crystal, case, theory, shortest distance from the molecule's O to the surface's Mo [Å], shortest distance from the molecule's Mo to the surface's Mo [Å], height of the precursor's Mo above the undisturbed layer's top heavy atom [Å], net Bader charge of the adsorbed molecule [e]
clean (110) facet of Mo, "MoO2Cl2 adsorbed on a full inhibitor layer of iodoethane (bound by EtI → C2H5* + I*; 2.6 per nm²), less one molecule per cell,, in-plane cell area 1.54 nm²", r²SCAN+rVV10, 2.03, 2.57, -0.3, -1.59